Computed values

When Ca3P2 (Pnma) is calculated with DFT-r2SCAN, the ε∞ is 7.44. We ran DFT-r2SCAN on SrPbAlNbO6 (P42/mmc) and found that its magnetic moment per atom is 0.00 μB per atom. When TlPd2Se3 (P-3m1) is calculated with DFT-r2SCAN, the calculated min. direct gap is 0.44 eV. We ran r2SCAN+rVV10 on LuHg3 (P63/mmc) and found that its bandwidth of hyperbolic dispersion is 0.00 eV, its chroma C* is 6, its L* colour parameter is 87, its colour coordinate a* is 3, its CIELAB yellow-blue coordinate b* is 5 and its minimum plasma energy over polarizations is 5.78 eV. When FeIr (Pm-3m) is calculated with DFT-r2SCAN, the maximum on-site magnetic moment is 3.35 μ_B, the μ0M is 0.00 T, the abs(P(EF)) is 0.0 % and the energy by which FM order is favored over the best competing order is -138 meV per magnetic atom. We ran DFT-HSE06 on Bi2O2S (Cmce) and found that its calculated Eg is 1.56 eV. We ran DFT-r2SCAN on NaAu4Zn4 (P4/mbm) and found that its formation enthalpy is -0.27 eV atom⁻¹. When Sr7Ge2Te2S7 (Pmn21) is calculated with DFT-r2SCAN, the volume per atom is 27.6 Å^3/atom. We ran r2SCAN, for the best-conducting or the mean polarisation on ThAl3C (Cmcm) (remark: above a zero of ε1 at 5.53 eV that is too damped to count) and found that its lowest plasmon energy for the most conductive or the average polarisation is 14.81 eV. We ran a learned potential, at 300 K with vibrations, on a structure that the potential relaxed and DFT didn't on TbPd2AsP (I4mm) and found that its V(300 K) from an ML potential including phonons is 17.33 Å^3/atom. We ran DFT-r2SCAN on As2Se3 (R-3m) and found that its formation enthalpy is -0.08 eV atom⁻¹. In the lab, As2Se3 (phase not stated) shows a formation enthalpy of -102.51 kJ/mol, or -0.21249 eV/atom (single crystal, 298.15 K). We ran r2SCAN+rVV10 on (CF4)(ClF) (R3m) and found that its formation enthalpy is -1.56 eV atom⁻¹. When BaNi2Ge (Cmcm) is calculated with DFT-r2SCAN, the volume per atom is 20.9 Å^3/atom. When AgLuS2 (R-3m) is calculated with DFT-HSE06, the calculated Eg is 3.07 eV. We ran r2SCAN+rVV10 on TlNbOF4 (C2) and found that its pressure coefficient of the mean refractive index is 25.49 10⁻³ per GPa, its maximum stress-optic coefficient is 18.45 per TPa, its max. AOFM for longitudinal acoustic waves is 53 10⁻¹⁵ s³/kg and its maximum Brillouin figure of merit n⁷p²/(ρv) is 687.6 10⁻⁹ m² s/kg. When LuCd2 (P6/mmm) is calculated with r2SCAN+rVV10, the volumetric mass density is 9.78 g/cm³, the signed distance to the hull of all other phases (positive above) is -16 meV atom⁻¹, the cohesive energy Ec is 2.72 eV atom⁻¹ and the DOS(EF) is 0.56 per eV per atom. We ran r2SCAN+rVV10 on RbSrSb (P4/nmm) and found that its volumetric mass density is 3.63 g/cm³, its signed distance to the hull of all other phases (positive above) is 29 meV atom⁻¹ and its cohesive energy Ec is 2.81 eV atom⁻¹. When CaTaVO6 (P1) is calculated with DFT-r2SCAN, the ε∞ is 4.28. When EuTh2B6C3 (R-3m) is calculated with time-dependent LDA, the position of the main maximum of −Im(1/ε) in TD-DFT is 31.8 eV. When LiTlO2 (I41/amd) is calculated with r2SCAN, of the electrons alone, the refractive index is 2.436 and the optical birefringence is 0.155. We ran DFT-HSE06 on Tl2Ba2O5 (Pnma) and found that its calculated min. direct gap is 1.24 eV and its calculated energy gap including spin-orbit interaction is 1.25 eV. We ran DFT-r2SCAN on BaYAu2Si2 (P-3m1) and found that its magnetic moment per atom is 0.00 μB per atom. When Cs4ZrTe3Se (R3c) is calculated with an independent-particle absorption spectrum (r2SCAN+rVV10, shifted to HSE06's gap), the refractive-index anisotropy at 589 nm is 0.080, the refractive index at a wavelength of 589 nm is 2.29 and the calculated absorption onset relative to the band gap is 0.00 eV. When Sc2Hf2N2S3 (R-3m) (wavelength: 633, thickness: 10) is calculated with r2SCAN, for the best-conducting or the mean polarisation (remark: above a zero of ε1 at 1.66 eV that is too damped to count), the lowest plasmon energy for the most conductive or the average polarisation is 20.13 eV. We ran DFT-HSE06 on SiI3 (R-3) and found that its calculated Eg is 3.77 eV. When Li3Cu2Be (C2/m) is calculated with DFT-r2SCAN, the formation enthalpy is 0.04 eV atom⁻¹. We ran DFT-r2SCAN on Si-III and found that its E(first peak) − E(first inflection) is 2.50 eV. We ran r2SCAN+rVV10 with independent particles and HSE06's gap, at long wavelengths on CsSnCl3 (Cmcm) and found that its IPA birefringence Δn(0) in the static limit is 0.191 and its index of refraction n(λ → ∞) at the independent-particle level is 2.00. When LiScRuGe (F-43m) is calculated with linear response in PBEsol, the electron-phonon coupling constant λ is 0.64. When LiBiPt2O4 (P4/nmm) (temperature: 300) is calculated with DFT-r2SCAN, the Γ_4ph/Γ_total of heat-carrying phonons at 300 K (r2SCAN, BTE) is 5 % and the MFP below which phonons contribute 50% of κ_lat at 300 K (r²SCAN, BTE) is 73.8 nm. We ran r2SCAN+D4 on Hg2AsCl (P2/m) and found that its electron effective mass m* is 0.10 m_e. We ran DFT-r2SCAN on Y3Co4Ga7 (Immm) and found that its volumetric mass density is 7.12 g/cm³, its signed distance to the hull of all other phases (positive above) is 81 meV atom⁻¹, its cohesive energy Ec is 4.10 eV atom⁻¹ and its DOS(EF) is 0.47 per eV per atom.